Within LDA, the Fe$_3$Co$_2$ (001) surface (I4/mmm) (7.0 Å film) is found to have a net magnetic moment μ of 2.39 μB/atom.
the Zr$_2$CrN$_3$ (001) surface (Immm) (9.3 Å film) was studied in r²SCAN, where its net magnetic moment μ equals 0.54 μB/atom.
Within WC, a (110)-oriented surface of IrK2Cl2Br4 (C2/m) (11.5 Å thick layer) is found to have a net magnetic moment μ of 0.11 μB/atom.
Within OFR2, a (001)-cut slab of Co$_2$PtNi$_2$ (about 8 Å thick ({110} on the underlying tetragonal axes), with Pd for the outermost Co) is found to have a net magnetic moment μ of 0.78 μB/atom.
Within LDA, the CoNiGe (100) surface (Pmc2$_1$) (9.4 Å film) is found to have a net magnetic moment μ of 0.20 μB/atom.
Within r2SCAN+rVV10, Fe$_3$Pt$_2$Ni (C2/m) is found to have a net magnetic moment μ of 1.75 μB/atom.
the SmRu$_2$Si$_2$ (100) surface (I4/mmm) (4.2 Å film) was studied in PBEsol, where its net magnetic moment μ equals 1.12 μB/atom.
IrAu$_5$ (P$\bar{1}$) was studied in PBEsol, where its net magnetic moment μ equals 0.03 μB/atom.